* InY2N (R-3m), P-on-N substitution, 1-in-7 replacement: HSEsol density of states within about 0.4 eV of the Fermi energy 0.412 states/eV per atom
* B13C2 (R-3m): WC density of states within about 0.4 eV of the Fermi energy 0.223 states/eV per atom
* Sn3U (P4/mmm), neutral Sn monovacancy (site 1 of 2), simulation box of 32 atoms: r²SCAN density of states within about 0.4 eV of the Fermi energy 0.715 states/eV per atom, total magnetization of the cell 0.003 μ_B, maximum spin magnetic moment on a single atom 2.413 μ_B
* Ru3NbSi2 (P4/mmm), W-on-Nb substitution, 1-in-4 replacement: HSE06 density of states within about 0.4 eV of the Fermi energy 0.363 states/eV per atom
* ReMo2NbS8 (Pmm2), I-on-S substitution (next to 1 Mo and 2 Nb), 1-in-16 replacement: LDA density of states within about 0.4 eV of the Fermi energy 0.324 states/eV per atom
* A15-type V3Ge, Si-on-vanadium substitution, 1-in-24 replacement: r2SCAN-L density of states within about 0.4 eV of the Fermi energy 1.029 states/eV per atom
* Ag2SnBiTe4 (P2/m), neutral Ag-on-Sn antisite, 32-atom cell: r²SCAN density of states within about 0.4 eV of the Fermi energy 0.352 states/eV per atom
* Ir4Sc2Mg2B (I4/mmm): r²SCAN density of states within about 0.4 eV of the Fermi energy 0.260 states/eV per atom
* InB4P5 (Imm2), Al-on-In substitution, 1-in-5 replacement: r2SCAN+SOC density of states within about 0.4 eV of the Fermi energy 0.038 states/eV per atom
* Sn2In4Au3 (P-3m1), neutral Au-on-Sn antisite, simulation box of 36 atoms: r²SCAN density of states within about 0.4 eV of the Fermi energy 0.347 states/eV per atom
* Sn3InAu6 (Cmc2_1): HSEsol density of states within about 0.4 eV of the Fermi energy 0.312 states/eV per atom
* Ti4Co7Ge6 (Im-3m): optPBE-vdW density of states within about 0.4 eV of the Fermi energy 0.779 states/eV per atom
* Ru8GeSi7 (P4/mmm): MGGAC density of states within about 0.4 eV of the Fermi energy 0.154 states/eV per atom
* Sn2AlPd6 (P-62m), Zn-on-Sn substitution, doped with 16.7% zinc: GGA-PBEsol density of states within about 0.4 eV of the Fermi energy 0.411 states/eV per atom
* Hf3Si2 (P4/mbm), Al-on-Si substitution, 1-in-12 replacement: r²SCAN density of states within about 0.4 eV of the Fermi energy 0.628 states/eV per atom
* Mo4BSi (P4/mcc): optPBE-vdW density of states within about 0.4 eV of the Fermi energy 0.721 states/eV per atom
* Mn2CaBaO5 (P4/mmm), neutral Ca-on-Mn antisite, simulation box of 36 atoms: r²SCAN (remark: not the ground state) density of states within about 0.4 eV of the Fermi energy 0.137 states/eV per atom, electron spin polarization in an energy window around EF 99.74 %, total magnetization of the cell 27 μ_B, maximum spin magnetic moment on a single atom 3.474 μ_B
* Fe3Mn (P6_3/mmc), Cr-on-Fe substitution, 1-in-18 replacement: AM05 (remark: doubtful: the cells may be in different spin or electronic states, so their differences needn't come from the stated change) density of states within about 0.4 eV of the Fermi energy 1.166 states/eV per atom, electron spin polarization in an energy window around EF -3.25 %, total magnetization of the cell 1.217 μ_B, maximum spin magnetic moment on a single atom 0.455 μ_B
* In5Y4La (P4/mmm), Hf-on-Y substitution (site 1 of 2), 1-in-16 replacement: r²SCAN density of states within about 0.4 eV of the Fermi energy 0.583 states/eV per atom
* Ga2MnBaGe (P2/m), In-on-Ga substitution, 1-in-12 replacement: GGA-PBEsol density of states within about 0.4 eV of the Fermi energy 0.386 states/eV per atom
* PtSc6Se2 (P-62m): optB88-vdW density of states within about 0.4 eV of the Fermi energy 1.109 states/eV per atom
* MgFe6Ge4 (R-3m): r²SCAN density of states within about 0.4 eV of the Fermi energy 0.429 states/eV per atom, electron spin polarization in an energy window around EF -16.46 %, maximum spin magnetic moment on a single atom 2.723 μ_B
* Ca2RuNiGe2 (P-4m2), neutral Ge-on-Ru antisite, 24-atom cell: GGA-PBEsol density of states within about 0.4 eV of the Fermi energy 0.575 states/eV per atom
* Pt3NiSi4 (Pm): optB86b-vdW density of states within about 0.4 eV of the Fermi energy 0.276 states/eV per atom
* Ti2RuNiGe2 (Pmn21): GGA-PBEsol density of states within about 0.4 eV of the Fermi energy 0.685 states/eV per atom, G_VRH 73.86 GPa, VRH-averaged elastic modulus E 194.8 GPa, isotropic Poisson ratio (VRH) 0.319, vL (polycrystal) 5.978 km/s, transverse elastic wave velocity in the polycrystal 3.082 km/s
* Al3Cu4Ir3 (P-1): MS0 density of states within about 0.4 eV of the Fermi energy 0.457 states/eV per atom
* NiCoCaGe2 (I-4m2), Fe-on-Co substitution, 1-in-5 replacement: HISS density of states within about 0.4 eV of the Fermi energy 0.296 states/eV per atom, electron spin polarization in an energy window around EF 17.36 %, total magnetization of the cell 8.853 μ_B, maximum spin magnetic moment on a single atom 2.992 μ_B
* Sn4AuNi2 (C2/m): GGA-PBEsol density of states within about 0.4 eV of the Fermi energy 0.378 states/eV per atom
* CuAl2-type NiTa2, Al-on-Ni substitution, 1-in-8 replacement: SG4 density of states within about 0.4 eV of the Fermi energy 0.929 states/eV per atom
* SnSc3N2 (P6_3/mmc), neutral Sc-on-Sn antisite, simulation box of 36 atoms: r²SCAN density of states within about 0.4 eV of the Fermi energy 0.380 states/eV per atom
* AlRu2Si (P4/mmm), Pt-on-Ru substitution, 1-in-16 replacement: rMS-RPBEl (remark: doubtful) density of states within about 0.4 eV of the Fermi energy 0.289 states/eV per atom
* V3WSeTe7 (Cm), neutral Te monovacancy (site 5 of 7), simulation box of 36 atoms: LDA density of states within about 0.4 eV of the Fermi energy 0.594 states/eV per atom, electron spin polarization in an energy window around EF 2.18 %, total magnetization of the cell 7.06 μ_B, maximum spin magnetic moment on a single atom 0.967 μ_B